crystal; space group; system; theory; remark; result
rutile SnO₂; -; Sr_Sn; r2SCAN with HSE06 band edges + a polaron self-interaction correction; -; "zero phonon line (electron capture at charge -1) 1.31 eV; relaxation energy (electron capture at charge -1) 1.05 eV; mean phonon energy (electron capture at charge -1) 51 meV; lower bound on the Huang Rhys factor (electron capture at charge -1) 20.6; classical barrier to nonradiative capture (electron capture at charge -1) 0.02 eV"
C; Fd-3m; Pt on C's site; DD-RSH-CAM; -; "zero phonon line (electron capture at charge +1) 2.91 eV; relaxation energy (electron capture at charge +1) 0.30 eV; mean phonon energy (electron capture at charge +1) 87 meV; classical barrier to nonradiative capture (electron capture at charge +1) 5.63 eV; emission peak if radiative (electron capture at charge +1) 2.61 eV; emission width at 300 K (electron capture at charge +1) 0.40 eV"
zinc-blende GeSi; F-43m; Ta on Ge's site; DD-RSH-CAM; -; zero phonon line (electron capture at charge 0) 0.51 eV
HfO2; Pca21; Al on Hf's site; r2SCAN with HSE06 band edges; this method missed its lab check on levels; "zero phonon line (electron capture at charge 0) 5.03 eV; relaxation energy (electron capture at charge 0) 1.24 eV; mean phonon energy (electron capture at charge 0) 54 meV; lower bound on the Huang Rhys factor (electron capture at charge 0) 23.0; classical barrier to nonradiative capture (electron capture at charge 0) 2.88 eV; emission width at 300 K (electron capture at charge 0) 0.69 eV"
cubic Y2O3; Ia-3; interstitial Si; DD-RSH-CAM; "a lower state may be missing; a charge may not be stable; this method missed its lab check on levels"; "zero phonon line (hole capture at charge +3) 4.85 eV; relaxation energy (hole capture at charge +3) 1.08 eV; mean phonon energy (hole capture at charge +3) 55 meV; lower bound on the Huang Rhys factor (hole capture at charge +3) 19.8; classical barrier to nonradiative capture (hole capture at charge +3) 3.29 eV; emission peak if radiative (hole capture at charge +3) 3.77 eV"
2H-MoSe₂; P6₃/mmc; Cr_Mo; HSE06; this method missed its lab check on levels; zero phonon line (hole capture at charge -1) 0.88 eV
Si2CN4; Aea2; S on N's site, on the 8b site with 1 C neighbours at a mean 1.21 Å; HSE06; this method missed its lab check on levels; "zero phonon line (electron capture at charge +1) 3.14 eV; relaxation energy (electron capture at charge +1) 1.43 eV; mean phonon energy (electron capture at charge +1) 109 meV; lower bound on the Huang Rhys factor (electron capture at charge +1) 13.1; classical barrier to nonradiative capture (electron capture at charge +1) 0.51 eV; emission peak if radiative (electron capture at charge +1) 1.71 eV"
cadmoselite (CdSe); -; Coᵢ; HSE06; "a lower state may be missing; this method missed its lab check on levels"; "zero phonon line (electron capture at charge +2) 0.85 eV; relaxation energy (electron capture at charge +2) 0.32 eV; emission peak if radiative (electron capture at charge +2) 0.53 eV; emission width at 300 K (electron capture at charge +2) 0.31 eV"
B1 MgO; -; Cuᵢ; HSE06; "a lower state may be missing; this method missed its lab check on levels"; "zero phonon line (electron capture at charge +2) 5.55 eV; relaxation energy (electron capture at charge +2) 1.31 eV; mean phonon energy (electron capture at charge +2) 78 meV; lower bound on the Huang Rhys factor (electron capture at charge +2) 16.8; classical barrier to nonradiative capture (electron capture at charge +2) 3.42 eV; emission peak if radiative (electron capture at charge +2) 4.23 eV"
wurtzite BeO; P63mc; As on O's site; HSE06; not checked against measurements; "zero phonon line (electron capture at charge 0) 4.93 eV; relaxation energy (electron capture at charge 0) 1.17 eV; mean phonon energy (electron capture at charge 0) 109 meV; lower bound on the Huang Rhys factor (electron capture at charge 0) 10.7; classical barrier to nonradiative capture (electron capture at charge 0) 3.01 eV; emission peak if radiative (electron capture at charge 0) 3.76 eV"
O6 Pb2 Ti1 Zr1; R3m; La_Pb, on the 3a site with 9 O neighbours at a mean 2.77 Å; HSE06; "a lower state may be missing; this method missed its lab check on levels"; "zero phonon line (hole capture at charge 0) 3.28 eV; relaxation energy (hole capture at charge 0) 0.75 eV; mean phonon energy (hole capture at charge 0) 78 meV; lower bound on the Huang Rhys factor (hole capture at charge 0) 9.6; classical barrier to nonradiative capture (hole capture at charge 0) 2.12 eV; emission peak if radiative (hole capture at charge 0) 2.53 eV"
CuAu-ordered GaAlAs2; P-4m2; Cu on Al's site, an ordered alloy; DD-RSH-CAM; "may be too deep; this method missed its lab check on levels"; "zero phonon line (electron capture at charge -1) 0.72 eV; relaxation energy (electron capture at charge -1) 0.14 eV; mean phonon energy (electron capture at charge -1) 26 meV; lower bound on the Huang Rhys factor (electron capture at charge -1) 5.5; classical barrier to nonradiative capture (electron capture at charge -1) 0.59 eV; emission peak if radiative (electron capture at charge -1) 0.58 eV"
h-BN; P6₃/mmc; Ir_B; r2SCAN+rVV10 with HSE06 band edges; -; "zero phonon line (hole capture at charge -1) 3.80 eV; relaxation energy (hole capture at charge -1) 0.63 eV; mean phonon energy (hole capture at charge -1) 94 meV; lower bound on the Huang Rhys factor (hole capture at charge -1) 6.7; classical barrier to nonradiative capture (hole capture at charge -1) 3.94 eV; emission width at 300 K (hole capture at charge -1) 0.59 eV"
2H-WS₂; -; Pd_W; r2SCAN+rVV10 with HSE06 band edges; -; zero phonon line (electron capture at charge 0) 0.85 eV
ferroelectric LiTaO₃; R3c; C_O; r2SCAN with HSE06 band edges; -; "zero phonon line (hole capture at charge -2) 3.38 eV; relaxation energy (hole capture at charge -2) 1.11 eV; mean phonon energy (hole capture at charge -2) 70 meV; lower bound on the Huang Rhys factor (hole capture at charge -2) 15.9; classical barrier to nonradiative capture (hole capture at charge -2) 1.17 eV; emission width at 300 K (hole capture at charge -2) 0.70 eV"
cubic Dy₂O₃; -; Mg_Dy, on the 8a site with 6 O neighbours at a mean 2.28 Å; r2SCAN with HSE06 band edges + a polaron self-interaction correction; this method missed its lab check on levels; "zero phonon line (electron capture at charge 0) 4.31 eV; relaxation energy (electron capture at charge 0) 1.19 eV; mean phonon energy (electron capture at charge 0) 51 meV; lower bound on the Huang Rhys factor (electron capture at charge 0) 23.6; classical barrier to nonradiative capture (electron capture at charge 0) 2.03 eV; emission width at 300 K (electron capture at charge 0) 0.67 eV"